| Formula | Symmetry | System | expt. | Method | Remark | Result |
|---|---|---|---|---|---|---|
| GeSiO4 | P21/c | - | - | rev-vdW-DF2 | - | calculated smallest direct gap 3.175 eV |
| Pt<sub>3</sub>NiO<sub>8</sub> | - | V<sub>O</sub><sup>×</sup> center (next to 1 Ni and 2 Pt) in a sheet, 36-atom host supercell | - | r2SCAN | - | E<sub>vac</sub> − E<sub>CBM</sub> 6.72 eV |
| La5Ru3Al2 | I213 | neutral Al interstitial, 40-atom cell, from the pure elements | - | vdW-DF2 | doubtful: it includes the strain energy of another functional's geometry | formation energy E<sub>f</sub> 2.85 eV |
| Hf3Ir3Co3Al2In | Imm2 | - | - | PBEsol | - | mean atomic volume 15.0 Å³ per atom |
| CaPd<sub>2</sub>InGa | P4/nmm | - | - | PET-OMat-S (machine-learned potential) | without LO-TO splitting | maximum zone-center phonon frequency (no LO-TO splitting) 217 cm⁻¹ |
| Ca<sub>3</sub>MgTi<sub>4</sub>O<sub>12</sub> | Pm | - | - | HSE06 | doubtful: the cell and its end members may not have kept one structure | excess enthalpy over a mechanical mixture of Pnma CaTiO<sub>3</sub> and Pnma MgTiO<sub>3</sub> 16.63 meV atom⁻¹ |
| γ-tellurium dioxide (100) surface | - | 4.3 Å thick film | bulk TeO2 (α, P41212): optical gap 3.75 eV | r2SCAN | - | calculated VBM–CBM gap 4.02 eV |
| LaNi<sub>9</sub>In<sub>2</sub> (100) surface | P4/mbm | 8.2 Å thick film | - | r2SCAN | - | net spin moment 0.33 μ_B/atom |
| Ba<sub>2</sub>CaMgCd<sub>2</sub>P<sub>2</sub>As<sub>2</sub> | Cm | - | - | PET-MAD-S 1.6 (machine-learned potential) | - | polycrystalline shear modulus in the Voigt-Reuss-Hill approximation 29.22 GPa; modulus of elasticity (Hill average) 72.86 GPa; frequency of the highest optical mode at Γ in the computed cell 264.5 cm⁻¹; excess enthalpy over a mechanical mixture of Cmc21 BaCaCdPAs and Cmc21 BaMgCdPAs -3.779 meV atom⁻¹; Hill-averaged Poisson ratio 0.247; longitudinal sound velocity v<sub>l</sub> (polycrystalline) 4.209 km/s |
| Mn<sub>2</sub>Rh<sub>6</sub>B (111) surface | Fm-3m | 8.9 Å thick film | - | r²SCAN+rVV10 | doubtful: it includes the strain energy of another functional's geometry | γ<sub>surf</sub> 2.38 J/m² |
| silicon phosphide | R3m | 2D sheet, 4 monolayers | - | LDA | - | electron effective mass m* 0.25 m_e |
| TiAlPt<sub>10</sub>P<sub>2</sub> | I4/mmm | - | - | r2SCAN | - | mean atomic volume 15.1 Å³ per atom |